Calculated properties

1. GeSi2O6 [C222], +0.8% uniaxial strain along [001]: DFT-PBEsol elastic strain energy 0.217 meV/atom, σ_uniaxial (tensile > 0) 0.599 GPa
2. GaIn5N6 [P3m1], biaxial ε_∥ = +3%, (11-20) plane: DFT-PBE elastic strain energy 18.79 meV/atom, average of the two in-plane principal stresses (tension taken as positive) 6.591 GPa